Simulation summary

## amorphous Al2O3 layer between (110)-oriented molybdenum electrodes with an additional 6.2 oxygen atoms per square nanometre, added Mg atom (bonded to 5 O at 1.93 to 2.33 Å; 2.5 Å into the amorphous Al2O3 from the electrode's outer plane) at Mg on Al's site (2.5 Å into the amorphous Al2O3 from the electrode's outer plane) in a stack
LAK ΔSCF on r2SCAN geometries results
remark: atoms' shifts narrowly missed their lab check; one small model of the interface; the stack has a lower, rebuilt form; the oxide's binding energies are probably too high
core-level Mg 2p binding energy (from the Fermi level, calibrated to one measured line): 49.62 eV

## ZnInGaO4 (space group R3m), Ti on In's site, ordered model, charge +1, no free-carrier scattering, averaged over directions
PBEsol (partly with r2SCAN force constants) + T-matrix and Boltzmann transport results
remark: the same calculation in r2SCAN missed its lab check on dopants that give free carriers; the defect's scattering is probably a little low; the change in the bonds probably reaches beyond the atoms calculated; the real, disordered material conducts heat much less well
lattice thermal conductivity at 300 K (1e17 defects/cm³): 23.2 W/(m K)
lattice thermal conductivity at 300 K (1e18 defects/cm³): 23.2 W/(m K)
lattice thermal conductivity at 300 K (1e19 defects/cm³): 22.9 W/(m K)
lattice thermal conductivity at 300 K (1e20 defects/cm³): 20.7 W/(m K)
lattice thermal conductivity at 300 K (1e21 defects/cm³): 14.2 W/(m K)